First-principles data

1. Mn$_{2}$Ba$_{3}$O$_{8}$ (R$\bar{3}$m, No. 166), uniaxially strained by +0.5% along [0001]: DFT (PBEsol) maximum spin magnetic moment on a single atom 1.574 μ_B, elastic strain energy 0.110 meV per atom, applied uniaxial stress (σ > 0 for tension) 0.584 GPa